First-principles data

Calculations on a neutral missing Al atom (site 5 of 5) in In2Al5As7 [Cm] (42-atom cell, from the pure elements) with PET-OMat-S (machine-learned potential) yield a defect formation energy of 3.60 eV.
With SevenNet-0 (machine-learned potential), we obtain for P substituting for S in Mg2CuGaS4 [I-42m] (1 in 16) a substitutional energy of 1.87 eV.
Calculations on Ti3ZnAl2 [P4/mmm] with PET-OMat-S (machine-learned potential) yield a GH of 54.83 GPa, a VRH Young's modulus of 140.3 GPa, a c11 of 158.5 GPa, a c12 of 70.10 GPa, a c13 of 88.40 GPa and a c33 of 142.9 GPa.
Calculations on a neutral missing Ga atom (next to 1 As and 3 P) in In3Ga4P4As3 [R3m] (42-atom cell) with DFT (r2SCAN) (remark: doubtful: the moment doesn't fit the electron count, so bands are partly filled on this k-mesh) yield a net spin magnetic moment per cell of 2.111 μ_B and a max. atomic spin moment ms of 0.310 μ_B.
With DFT (PBEsol), we obtain for the (100) surface of SrNi4In2 [I4/mcm] (7.8 Å film) an E_vac − EF of 4.30 eV.
Calculations on a sheet of B2S2O9 [C2] (2 layers) with HSE06+D3 yield a mean NN distance of 1.434 Å.
With HISS, we obtain for the (010) surface of HfZrGe2 [Pmc21] (10.7 Å film) a calculated energy band gap of 0.00 eV.
Calculations on a Zr atom occupying a Sr lattice site in SrCuAl2 [R-3m] (1 in 8) with DFT (PBEsol) yield a unit-cell parameter a of 4.190 Å, a cell parameter along the c axis of 16.86 Å, a mean dopant-site bond length (CN = 20) of 3.610 Å and a ΔV_atom/V_atom of -4.459 %.
With hybrid DFT (HSE06), we obtain for a Zn atom occupying an In lattice site in H2InAsO5 [P-1] (1 in 4) a calculated electronic gap between occupied and empty levels of 2.262 eV, a net spin magnetic moment per cell of 1 μ_B and a max. atomic spin moment ms of 0.550 μ_B.
With DFT (PBEsol), we obtain for a (001)-oriented surface of MgZrCo [Cmcm] (11.9 Å film) an E_vac − EF of 3.75 eV.
Calculations on a neutral interstitial F atom in GaB4P5 [Imm2] (30-atom cell, from the pure elements) with DFT (PBEsol) yield a defect formation energy of 0.42 eV.
With mTASK, we obtain for the (11-20) surface of β-USi2 [P6/mmm] (10.0 Å film) (remark: doubtful) an E_vac − EF of 3.28 eV. In experiments on USi2 (phase not stated), the work function is 3 eV (thermionic emission).
With vdW-DF3-opt1, we obtain for La4SnAsS2 [P2/m] an electronic density of states near the Fermi level (within about 0.4 eV) of 0.365 states/eV per atom.
Calculations on a sheet of SnGeTe2 [R3m] (1 layer) with HSE12s (remark: doubtful) yield an electron affinity (EA) of 4.35 eV.
Calculations on a sheet of CuC4N2H4Cl2 [C2/m] (3 layers) with BEEF-vdW yield a magnetic moment per atom of 0.08 μB per atom.
With HISS, we obtain for Ca4AuAgN2 [Amm2] (remark: doubtful: the gap is so narrow that the bands may be crossed or inverted) a calculated energy band gap of 0.09 eV.